First-principles data

- Sr2Ta2O7 (strontium pyrotantalate) (Cmc2_1, no. 36), +2% biaxial strain in the (001) plane: r²SCAN elastic strain energy 9.460 meV per atom, mean in-plane normal stress in the tension-positive convention 5.542 GPa
- TiNbMoCo (Imm2): r²SCAN volume 15.0 Å³ per atom
- Ti2WSn (Cmcm): MACE-MPA-0 (machine-learned potential) (remark: without LO-TO splitting) highest Γ-point phonon frequency 263 1/cm
- Zr8Cu2FeNi (P422), +5.4% shear strain between [001] and [110]: HSE06 computed energy band gap 0.00 eV
- GeBi6Te10 (R-3m, no. 166): PET-MAD-S 1.6+D3(BJ) (machine-learned potential) VRH shear modulus G 17.80 GPa, Hill Young's modulus EH 44.50 GPa, elastic stiffness coefficient c11 59.57 GPa, elastic stiffness coefficient c12 15.72 GPa, elastic stiffness coefficient c13 19.50 GPa, elastic stiffness coefficient c33 41.34 GPa
- Ba2AgIn7 (P-4m2): PET-OMAD-S (machine-learned potential) formation energy from the elements -0.37 eV per atom
- Al3InS4 (P6_3mc, no. 186), +3% biaxial strain in the (0001) plane: HSE06+D3 volume 24.2 Å³ per atom
- Sn3TiSSe7 (P3m1, no. 156): r²SCAN+D3(BJ) volume 24.8 Å³ per atom
- Al4In2AsPSb4 (Cm, no. 8), +3.38% shear strain between [001] and [010]: vdW-DF2 (remark: doubtful: the k-mesh, or the interpolation on it, may be too coarse) elastic strain energy 2.247 meV per atom, τ 0.755 GPa
- Nb3TaS8 (Imm2, no. 44), at 3 GPa: GFN1-xTB (tight binding) electronic DOS in a window of about ±0.4 eV centered on the Fermi energy 0.902 states/eV per atom
- Lu4PAsSb2 (P2/m, no. 10): r²SCAN volumetric mass density 8.741 g/cm3, mean nearest-neighbor separation 2.872 Å, a-axis length 7.114 Å, length of lattice vector b 4.110 Å, length of lattice vector c 7.220 Å, β (conventional cell) 109.2 °
- AlCuMg2S4 (I-42m, no. 121), on the lattice of Mg2CuAlSe4: GGA-PBEsol (remark: doubtful) directional harmonic mean hole mass ⟨1/mh*⟩⁻¹ 1.670 m₀
- Ni2PbF6 (P-31m, no. 162): MS-PBEl computed energy band gap 2.89 eV
- PbGe2Se2Te (P3m1, no. 156): HSE06 computed minimum direct band gap 0.977 eV
- Pt2CoFe (P4/mmm, no. 123): GGA-PBEsol volume 13.2 Å³ per atom
- LiZrRhSn (F-43m): r²SCAN VRH shear modulus G 70.39 GPa, Hill Young's modulus EH 179.7 GPa, elastic stiffness coefficient c11 196.9 GPa, elastic stiffness coefficient c12 102.5 GPa, elastic stiffness coefficient c44 92.05 GPa